- orthorhombic Al2 Ga2 La1 [Fmmm, No. 69]: BEEF-vdW DOS near E$_F$ (about ±0.4 eV) 0.458 states/eV per atom
- orthorhombic Ga1 Hf1 Nb1 Ti1 [Cmm2, No. 35]: hybrid DFT (HSE06) DOS near E$_F$ (about ±0.4 eV) 0.800 states/eV per atom
- monoclinic Ag2 Au2 Ca2 Ge3 Si1 [C2, No. 5]: DFT (r2SCAN) DOS near E$_F$ (about ±0.4 eV) 0.287 states/eV per atom, ω$_{max}$(Γ) of the simulation cell 370.1 cm^-1, ΔE$_{mix}$ vs. I$\bar{4}$m2 CaAuAgGe$_2$ and I$\bar{4}$m2 CaAuAgSi$_2$ -1.222 meV/atom
- trigonal C6 Ta1 Ti5 [P$\bar{3}$m1, No. 164]: DFT (r2SCAN) DOS near E$_F$ (about ±0.4 eV) 0.198 states/eV per atom
- orthorhombic Pd1 Ta5 [Cmmm, No. 65]: DFT (r2SCAN) DOS near E$_F$ (about ±0.4 eV) 0.859 states/eV per atom
- SnGe2C [Pmm2]: WC DOS near E$_F$ (about ±0.4 eV) 0.293 states/eV per atom
- monoclinic Al1 In2 Ir2 [C2/m, No. 12]: hybrid DFT (HSE06) DOS near E$_F$ (about ±0.4 eV) 0.239 states/eV per atom, ω$_{max}$(Γ) of the simulation cell 438.9 cm^-1
- Ru [Cmcm]: hybrid DFT (HSE06) DOS near E$_F$ (about ±0.4 eV) 0.635 states/eV per atom
- orthorhombic Hf2 Mo1 Pd1 [Cmmm, No. 65]: DFT-LDA DOS near E$_F$ (about ±0.4 eV) 0.691 states/eV per atom
- TiMo3S6Te2 [P3m1]: HSE06+D3(BJ) DOS near E$_F$ (about ±0.4 eV) 0.141 states/eV per atom
- monoclinic Gd1 La1 Mg2 Pt4 Sc4 [C2/m, No. 12]: HSE12s DOS near E$_F$ (about ±0.4 eV) 0.618 states/eV per atom, degree of spin polarisation around E$_F$ -1.34 %, largest single-site spin moment (m$_{max}$) 7.219 μB
- rhombohedral C4 Mo1 Ti6 W1 [R3m, No. 160]: DFT (r2SCAN) DOS near E$_F$ (about ±0.4 eV) 0.715 states/eV per atom
- cubic Al5 Co4 Si3 [P$\bar{4}$3m, No. 215]: DFT (PBEsol) DOS near E$_F$ (about ±0.4 eV) 0.630 states/eV per atom, Voigt–Reuss–Hill shear modulus 56.92 GPa, Hill-averaged Young's modulus 151.4 GPa, ω$_{max}$(Γ) of the simulation cell 366.7 cm^-1, ΔE$_{mix}$ vs. Fm$\bar{3}$m CoSi$_2$ and Fm$\bar{3}$m CoAl$_2$ -19.91 meV/atom, Poisson's ratio ν$_H$ in the Hill approximation 0.330
- CoIr3Pt8 [C2/m]: AM05 DOS near E$_F$ (about ±0.4 eV) 1.375 states/eV per atom, degree of spin polarisation around E$_F$ -11.90 %, largest single-site spin moment (m$_{max}$) 1.980 μB
- monoclinic ordered La$_3$As$_{0.5}$P$_{1.5}$ [Cm, No. 8]: DFT (r2SCAN) DOS near E$_F$ (about ±0.4 eV) 0.760 states/eV per atom, ω$_{max}$(Γ) of the simulation cell 265.7 cm^-1, ΔE$_{mix}$ vs. P$\bar{3}$m1 La$_3$P$_2$ and P$\bar{3}$m1 La$_3$As$_2$ 1.801 meV/atom
- monoclinic Pd10 Ta1 V1 [C2/m, No. 12], with the lattice vectors of HfTaPd$_{10}$: DFT (PBEsol) DOS near E$_F$ (about ±0.4 eV) 0.806 states/eV per atom, degree of spin polarisation around E$_F$ 20.25 %, largest single-site spin moment (m$_{max}$) 1.063 μB
- triclinic Ag1 B2 Cu1 Se4 [P$\bar{1}$, No. 2]: optB88-vdW DOS near E$_F$ (about ±0.4 eV) 0.209 states/eV per atom
- triclinic S8 Sn1 V1 W1 Zr1 [P$\bar{1}$, No. 2]: hybrid DFT (HSE06) DOS near E$_F$ (about ±0.4 eV) 0.310 states/eV per atom, Voigt–Reuss–Hill shear modulus 30.16 GPa, Hill-averaged Young's modulus 72.71 GPa, Poisson's ratio ν$_H$ in the Hill approximation 0.206, longitudinal sound speed in the polycrystalline material 4.251 km/s, S-wave velocity of the polycrystalline material 2.588 km/s
- hexagonal Co9 Ir2 Ni1 [P$\bar{6}$2m, No. 189]: DFT-LDA DOS near E$_F$ (about ±0.4 eV) 1.240 states/eV per atom, degree of spin polarisation around E$_F$ -17.68 %, largest single-site spin moment (m$_{max}$) 1.601 μB
- theta-Al2Cu [I4/mcm]: r²SCAN+SOC DOS near E$_F$ (about ±0.4 eV) 0.319 states/eV per atom
- monoclinic Al1 C1 W2 [Cm, No. 8]: optB86b-vdW DOS near E$_F$ (about ±0.4 eV) 0.615 states/eV per atom
- orthorhombic Cr2 Fe6 Mo1 Si3 [Immm, No. 71]: DFT (r2SCAN) DOS near E$_F$ (about ±0.4 eV) 0.591 states/eV per atom, degree of spin polarisation around E$_F$ 73.55 %, largest single-site spin moment (m$_{max}$) 2.071 μB
- MnP-type ZrTe: HISS DOS near E$_F$ (about ±0.4 eV) 0.334 states/eV per atom
- tetragonal Ir1 Nb2 Pt5 [I4/mmm, No. 139]: DFT (PBEsol) DOS near E$_F$ (about ±0.4 eV) 0.925 states/eV per atom, Voigt–Reuss–Hill shear modulus 116.2 GPa, Hill-averaged Young's modulus 307.7 GPa, ω$_{max}$(Γ) of the simulation cell 173.2 cm^-1, ΔE$_{mix}$ vs. Pm$\bar{3}$m NbIr$_3$ and Pm$\bar{3}$m NbPt$_3$ -8.533 meV/atom, Poisson's ratio ν$_H$ in the Hill approximation 0.324
- tetragonal Co1 Ge2 La1 Mn1 [I$\bar{4}$m2, No. 119]: HSEsol DOS near E$_F$ (about ±0.4 eV) 0.307 states/eV per atom, degree of spin polarisation around E$_F$ -37.31 %, largest single-site spin moment (m$_{max}$) 4.074 μB
- ZrTiFeAl3 [R3m]: AM05 DOS near E$_F$ (about ±0.4 eV) 1.032 states/eV per atom, degree of spin polarisation around E$_F$ -8.43 %, largest single-site spin moment (m$_{max}$) 1.512 μB
- cubic In1 Mg1 Zn1 [F$\bar{4}$3m, No. 216]: hybrid DFT (HSE06) DOS near E$_F$ (about ±0.4 eV) 0.319 states/eV per atom
- monoclinic Au4 Mn1 [C2/m, No. 12]: r²SCAN+SOC (remark: not the ground state) DOS near E$_F$ (about ±0.4 eV) 0.330 states/eV per atom, largest single-site spin moment (m$_{max}$) 4.201 μB, maximum absolute site-resolved orbital moment m$_{orb}$ 0.013 μB [experimental value: Au4 Mn1 (I4/m): ordered moment 4.15 μB (for Mn, ordered alloy)]
- orthorhombic Co4 Si4 Ta1 Zr1 [Cmmm, No. 65]: hybrid DFT (HSE06) DOS near E$_F$ (about ±0.4 eV) 0.298 states/eV per atom, Voigt–Reuss–Hill shear modulus 136.6 GPa, Hill-averaged Young's modulus 340.6 GPa, ω$_{max}$(Γ) of the simulation cell 546.1 cm^-1, ΔE$_{mix}$ vs. I4/mmm Co$_2$ZrSi$_2$ and I4/mmm Co$_2$TaSi$_2$ 3.099 meV/atom, Poisson's ratio ν$_H$ in the Hill approximation 0.246
- GdCoGe3 [Fmm2]: PBEsol+U DOS near E$_F$ (about ±0.4 eV) 0.323 states/eV per atom, degree of spin polarisation around E$_F$ 2.45 %, largest single-site spin moment (m$_{max}$) 6.901 μB
- tetragonal C2 Ge3 La2 Si1 W4 [I4mm, No. 107]: r²SCAN+SOC DOS near E$_F$ (about ±0.4 eV) 0.395 states/eV per atom, ΔE$_{mix}$ vs. P4/mmm LaW$_2$Si$_2$C and P4/mmm LaW$_2$Ge$_2$C -2.655 meV/atom
- orthorhombic Cu2 Hg2 La1 [Fmmm, No. 69]: AM05 DOS near E$_F$ (about ±0.4 eV) 0.611 states/eV per atom